Simulation summary

According to r2SCAN+rVV10, an isolated Mg adatom on the 4H SiC(0001) surface in which each top Si atom carries a single H has a shortest distance to an H atom at the most stable adsorption site of 3.50 Å, an adatom height at the lowest-energy site, relative to the outermost atom of the clean surface of 3.04 Å, a net Bader charge at the lowest-energy adsorption site of 0.04 e and an abs(ms) of the adatom from Hirshfeld partitioning, lowest-energy adsorption site of 0.00 Bohr magnetons.
At the ωB97X-D3(BJ) level, the gas-phase NbH3Cl2···BH3 adduct formed prior to ligand exchange to NbH4Cl and BH2Cl (singlet state) shows a relative entropy at 298 K and 1 bar (vs. separated reactants) of -147.0 J/(mol K), a bond length d_Nb–B of the additional bond between the two reacting species of 2.17 Å, a Nb–B Mayer BO (additional inter-reactant bond) of 0.68, a bond length d_Nb–H of the additional bond between the two reacting species of 2.01 Å, a Nb–H Mayer BO (additional inter-reactant bond) of 0.25 and a bond length d_H–B of the additional bond between the two reacting species of 1.28 Å.
According to r2SCAN+rVV10, a surface Ga atom (bonded to 3 O, and to O of the adsorbate; 1.5 Å below the adsorbate-free surface's top heavy atom) beside the adsorbed product of the step O-Ta(NtBu)(NEt2)2* + H2O → O-Ta(NtBu)(NEt2)(OH)* + HNEt2 (earlier: Ta(NtBu)(NEt2)3 binds at O-H and loses NEt2 as HNEt2) on a-InGaZnO4 functionalized with OH at 6.9 groups/nm² (coverage = 0.86/nm2) (remark: one small patch, and a learned potential made the glass; the surface is metastable, as it has a lower form; the product may have lower forms) has a length of the shortest gallium–oxygen bond of 1.81 Å, a longest Ga–O bond length of 1.87 Å and a d(Ga–O_ads) of 1.93 Å.
At the ωB97X-D3(BJ) level, the gas-phase ligand exchange ScBr3 + SiH2I2 → ScBr2I + SiH2BrI shows a ΔSr(T = 298 K, P = 1 bar) of 14.2 J/(mol K) and a change in zero-point energy on reaction of 0.6 kJ/mol.